Calculated properties

crystal  space group  case  functional  remark  result
Pbcn Hf0.5Zr0.5O2 (001) slab in vacuum (6 cation layers)  -  cations ordered in alternating Hf and Zr planes, 2 H2O added to each face of the 28 Å² surface cell, Miller indices for a 5.0 × 5.7 × 5.2 Å cell  r2SCAN+rVV10  the same calculation in HSE06 missed its lab check; sensitive to the arrangement of H; the k-mesh can miss a band edge  bulk-referenced ionization potential (average of the two surfaces) 7.03 eV
gas-phase electron-impact dissociative ionization Si(CF3) + e⁻ → Si⁺ + CF3 + 2e⁻  -  -  PBE0-D3(BJ)//ωB97X-D3(BJ)  not checked against measurements  thermodynamic threshold (T = 0 K) 10.91 eV
SOCl2 on hydroxylated monoclinic ZrO2(-111) with 4.5 bridging OH per nm²  -  adsorbed as the whole molecule, 0.75 per square nanometre  r2SCAN+rVV10  not checked against measurements; at best metastable, as a reacted form is lower in r2SCAN+rVV10  E_slab+ads − E_slab − E_ads,free -0.97 eV
extra O atom at an interstitial site in a stack of amorphous HfO2 between Ti3AlC(001) electrodes  -  at interface 2, 1.8 Å away from the last atomic plane of the electrode, 7.2×10¹³ cm⁻²  LAK  one site in one model; only its sign was checked against measurements  electron Schottky barrier shift (positive if the effective work function rises) 0.10 eV
electron-impact cracking of RhClBr2 gas to RhClBr⁺ + Br + 2e⁻  -  -  ωB97M-V//ωB97X-D3(BJ)  not checked against measurements; a ground state's spin is unsure  thermodynamic threshold (T = 0 K) 11.46 eV
gaseous tetrakis(tert-butoxo)titanium (Ti(OtBu)4)  -  C atom (bonded to O and 3 C; one of 4 alike), one molecule in free space  PBEsol ΔSCF on r2SCAN+rVV10 geometries  -  C 1s binding energy (referenced to the vacuum level, calibrated to one measured line) 291.82 eV; C 1s core-level shift with respect to C bound to 4 H atoms in gaseous CH4 0.98 eV
the reaction CCCCC* → CCC* + C2* on Si-terminated NbSi2(10-12)  -  -  rev-vdW-DF2  this method missed its lab check; the surface itself rearranges  barrier height from the adsorbed reactant to the transition state 1.00 eV
PZT 50/50  R3m  nickel in an interstitial position (Ni_i)  HSE  a lower state may be missing; this method missed its lab check on levels  ZPL (h⁺ capture at q = +1) 2.09 eV; lattice relaxation energy for hole capture by the +1 charge state 0.66 eV; average vibrational quantum for hole capture by a center of charge +1 50 meV; classical energy barrier for hole capture by multiphonon emission at charge +1 0.76 eV; peak emission energy Eem for hole capture at charge +1 (if radiative) 1.43 eV; PL FWHM (300 K, hole capture, initial charge +1) 0.50 eV
HCHO* dissociation to HCO* + H* on the HfN(100) surface exposing both Hf and N  -  -  optB88-vdW//rev-vdW-DF2  the same calculation in rev-vdW-DF2 missed its lab check; the program warned about an electronic state  barrier height from the adsorbed reactant to the transition state 1.06 eV; ETS relative to the gas-phase reactant -1.49 eV
amorphous In-Ga-Zn oxide (In:Ga:Zn = 1:2:1)  -  O atom (bonded to 2 Ga and 1 Zn; 2.87 Å from the defect) at an O vacancy (charge 0; the missing O was bonded to 1 In and 2 Ga; nearest metals Ga at 1.4 Å, In at 1.7 Å, Ga at 2.9 Å, Zn at 3.3 Å and Ga at 3.4 Å)  r²SCAN  such values missed their lab check; a learned potential made the glass  ¹⁷O quadrupolar coupling constant C_Q 4.07 MHz; quadrupolar asymmetry 0.35
Al3Ni  Pnma  chlorine in an interstitial position (Cl_i)  PBEsol + defect scattering theory  not checked against measurements; a host atom left its site as it relaxed  direction-averaged residual resistivity per atomic percent in the dilute limit 33.3 μΩ cm per at.%
polar orthorhombic (Pca21) ZrO2 with Ca on 3.12% of the cation sites and compensating vacancies on 1.56% of the O sites  -  (111) film at +1% biaxial strain, one quasi-random Zr31CaO63 cell, uniform polarization reversal with oxygen crossing the cation planes, through Pbcm  GGA-PBEsol  the same calculation in r2SCAN+rVV10 missed its lab check; real films switch at far lower fields  intrinsic Ec from the steepest slope of the path (forward) 16.2 MV/cm; intrinsic coercive field from the maximum slope of the switching path, backward 15.1 MV/cm
4H-silicon carbide  -  silicon self-interstitial (Si_i), total magnetization (μB): 0 for q = +4, 1 for q = +3, metastable minimum for q = +4  HISS  one charge is never the lowest (negative U); an unsure charge correction; such values missed their lab check  energy released on relaxing charge state +4 from the equilibrium geometry of charge state +3 to its own 0.38 eV; Huang–Rhys factor for lattice relaxation after the charge-state change +3 → +4, evaluated in charge state +4 6.8; effective vibrational energy ħΩ of the charge +4 state along the +4/+3 configuration coordinate 48 meV; energy released on relaxing charge state +3 from the equilibrium geometry of charge state +4 to its own 0.42 eV; Huang–Rhys factor for lattice relaxation after the charge-state change +4 → +3, evaluated in charge state +3 7.0; effective vibrational energy ħΩ of the charge +3 state along the +4/+3 configuration coordinate 52 meV
Si2N2O glass  -  reaction Si-O + HCl → Si-Cl + H-O of one molecule with one Si-O bond, precursor complex at one typical site, r(Si–O) = 1.64 Å, first shell of attacked Si: 1 O + 3 N, of leaving O: 2 Si, θ(Si–O–Si) = 126°  r2SCAN+rVV10  a learned potential made the glass  Si···O separation of the attacked centre and the leaving atom 1.66 angstrom; distance from the molecule-derived Cl to the attacked Si site 4.04 angstrom; Cl(molecule)–H(transferred) distance 1.32 angstrom; O(leaving)–H(transferred) distance 1.65 angstrom
gas-phase reaction Ge(dmae)2 → Ge(dmae) + dmae  -  dmae: 2-dimethylaminoethoxo  CCSD(T)//PBE0-D3(BJ)  not checked against measurements  ΔH_diss(298 K) of the bond 408.9 kJ mol⁻¹
amorphous Ga-Zn oxide (Ga:Zn = 5:1)  -  Ga atom (neighbours O at 1.87, 1.89, 1.89 and 1.96 Å; H at 1.74 Å; nearest metal Ga at 2.87 Å; 1.74 Å from the defect) at an O vacancy holding one H (charge 0; as H on metal; the missing O was bonded to 3 Ga; nearest metals Ga at 1.6 Å, Ga at 1.8 Å, Ga at 2.3 Å, Ga at 3.4 Å and Ga at 3.5 Å)  LAK on r2SCAN geometries  not checked against measurements; a learned potential made the glass; the isotropic part lacks core polarization; this form is never the stable one in HSE06  ⁶⁹Ga Fermi-contact hyperfine constant 184 MHz; ⁶⁹Ga hyperfine tensor principal component with the smallest absolute value 173 MHz; gallium-69 principal hyperfine parameter A of intermediate magnitude 174 MHz; largest-magnitude ⁶⁹Ga A-tensor principal component 204 MHz
amorphous multicomponent oxide with In, Ga and Zn cations in a mole ratio of 2:1:1  -  O atom (bonded to 3 In and 1 Ga; 3.15 Å from the defect) at an O vacancy holding one H (charge +1; as H on metal; the missing O was bonded to 2 Ga and 1 Zn; nearest metals Ga at 1.9 Å, Zn at 1.9 Å, Ga at 2.4 Å, Ga at 2.4 Å and Ga at 3.4 Å)  r²SCAN  such values missed their lab check; a learned potential made the glass  ¹⁷O quadrupolar coupling constant C_Q -2.16 MHz; quadrupolar asymmetry 0.80
amorphous In-Ga-Zn oxide (In:Ga:Zn = 1:4:1)  -  Ga atom (bonded to 5 O at 1.84 to 2.04 Å), defect-free, quenched sample 1  HSE06 on r2SCAN geometries  such values missed their lab check; a learned potential made the glass  gallium-71 quadrupolar coupling C_Q 24.7 MHz
a-SiO2 with OH coverage of 4.1 nm⁻²  -  Si atom (in C2H6ClSi; bonded to 2 C and Cl, and to O of the surface) of the adsorbed product of the step O-H* + SiMe3Cl → O-SiMe2Cl* + CH4, coverage = 0.69/nm2  HSE06 ΔSCF on r2SCAN+rVV10 geometries  its lab check passed, but had no case like this; one small patch, and a learned potential made the glass; the surface is metastable, as it has a lower form; the product may have lower forms  Si 2p3/2 binding energy (referenced to the vacuum level of the adsorbate-free surface, calibrated to one measured line) 107.88 eV; Si 2p3/2 BE shift from the substrate signal -1.03 eV
low-density a-InGaZnO4 model with ρ = 4.75 g·cm⁻³  -  O atom (bonded to 2 In and 1 Zn; 3.90 Å from the defect) at an O vacancy (charge 0; the missing O was bonded to 2 In and 1 Ga; nearest metals In at 1.7 Å, Ga at 1.7 Å, In at 1.8 Å, Zn at 3.4 Å and In at 3.8 Å)  r²SCAN  not checked against measurements; a learned potential made the glass; with the core hole its sign may differ  initial-state chemical shift of the O 1s binding energy from its mean in the defect-free film -0.70 eV; initial-state O 1s core-level binding energy shift relative to the same atom in the defect-free structure -0.11 eV
Mg/Hf co-substituted wurtzite AlN with cation-site fractions of 8.33% Mg and 8.33% Hf  -  (0001) growth plane, -1% biaxial strain, one quasi-random Al40Mg4Hf4N48 simulation cell, free of domain walls  GGA-PBEsol  the same calculation in r2SCAN+rVV10 missed its lab check  effective d33 of a film clamped by its substrate, along the film normal 5.75 pm/V
Ca–Cu pair (neutral atoms, isolated)  -  zero of energy at infinitely separated atoms, lowest electronic state obtained  scalar-relativistic Hartree-Fock  not checked against measurements  interaction energy at a separation of 0.5 Å 1084.0 eV; interaction energy at a separation of 0.6 Å 564.3 eV; interaction energy at a separation of 0.7 Å 312.7 eV; interaction energy at a separation of 0.8 Å 186.4 eV; interaction energy at a separation of 0.9 Å 117.5 eV; interaction energy at a separation of 1 Å 76.30 eV
ScNi2Si2  I4/mmm  r2SCAN lattice parameters and atomic positions  PBEsol + Boltzmann transport with a constant mean free path  the same calculation in r2SCAN missed its lab check  ordinary Hall coefficient for B ∥ a and ωcτ ≪ 1 at 295 K (RH < 0 for electrons) 0.982 ×10⁻¹⁰ m³/C; weak-field ordinary Hall constant at 295 K for a c-axis field (positive if hole-like) -0.092 ×10⁻¹⁰ m³/C; ordinary ⟨RH⟩ (295 K, B → 0, orientation average) 0.624 ×10⁻¹⁰ m³/C
untwisted (0°) bilayer GaSe under in-plane interlayer translation from AbbA BccB to AbbA CaaC  -  stacking listed bottom to top, anions in uppercase  LDA  not checked against measurements  lattice constant set equal to that of the freestanding monolayer 3.706 angstrom; change in the vacuum-to-vacuum electric potential difference, top minus bottom 61.7 mV; out-of-plane 2D switchable polarisation (magnitude of ΔPz/2) 0.273 pC/m; sliding barrier ΔE 14.63 meV per unit cell; areal sliding energy barrier 1.229 meV/Å²; max. interlayer shear stress 293 MPa
a Si dangling bond (backed by two Si and one O) near the interface of Al2O3 on Si(001)  -  0.6 Å into the Si from interface 1, the upper (001) face of Si against Al2O3, total charge 0, reaction: Si• + HF → Si-F + H  HSE  one path at one site in one model; the released atom ends up bonded, not free; not checked against measurements  energy of the initial state with respect to the neutral dangling bond plus free HF -0.43 eV; final-state energy on the reaction path, measured from the unreacted neutral dangling bond and isolated HF -0.61 eV; energy of the separated products relative to the separated reactants 0.18 eV
gaseous GeCl2(OtBu)  -  name: (tert-butoxo)dichlorogermanium  r2SCAN-D4//ωB97X-D3(BJ)  not checked against measurements; the ion is at best metastable  ionization energy (adiabatic) 7.77 eV
zinc-blende GeSi  F-43m  Mn on Si's site  DD-RSH-CAM  may be too deep; this method missed its lab check on levels  zero-phonon line energy E_ZPL for capture of an electron by the defect with charge 0 0.56 eV
an extra Cu atom in amorphous HfSiO4  -  charge +1, mean over cells  r2SCAN+rVV10 on r2SCAN geometries  not checked against measurements; a learned potential made the glass  energy barrier to migrate 10 Å from the most stable site 1.07 eV
diffusion of the interstitial H along the Σ19 (331)[1-10] symmetric tilt grain boundary in diamond-cubic Si  -  charge 0  GGA-PBEsol  not checked against measurements  migration barrier along [1-10] 0.29 eV; migration barrier along [11-6] 0.45 eV; lowest-direction migration energy relative to bulk 0.06 eV; migration barrier in the easiest direction minus the bulk's, plus the segregation energy -0.25 eV
gas-phase reaction between Ga(CH3)3 and OH yielding Ga(CH2)(CH3)2 and H2O by abstraction  -  -  ωB97M-V//ωB97X-D3(BJ)  -  enthalpy of reaction at 298 K -74.5 kJ mol⁻¹; reaction Gibbs free energy (T = 100 °C, p = 1 bar) -79.4 kJ mol⁻¹; reaction Gibbs free energy (T = 200 °C, p = 1 bar) -81.2 kJ mol⁻¹; reaction Gibbs free energy (T = 300 °C, p = 1 bar) -83.1 kJ mol⁻¹; reaction Gibbs free energy (T = 400 °C, p = 1 bar) -85.1 kJ mol⁻¹
Al2O3 glass  -  reaction Al-O + H2O → Al-OH + H-O of one molecule with one Al-O bond, transition state at one 1.72 Å bond chosen for its low TS energy, attacked Al coordinated by 4 O, leaving O by 3 Al at 127° and 148° to that bond  r2SCAN+rVV10  a learned potential made the glass; other bonds change too; the attacked bond doesn't fully break; a higher saddle may lie on the way  QTAIM charge of the attacked Al center 2.48 e; AIM charge on the departing oxygen atom -1.55 e; partial charge (Bader) on the molecule's O -1.40 e; AIM charge on the hydrogen atom being transferred 0.64 e
gaseous SnF2Cl  -  name: chlorodifluorotin  binary-encounter-Bethe (BEB) theory on Hartree-Fock orbitals with an ωB97M-V threshold  -  maximum total electron ionization cross section σ_max 7.69 Å²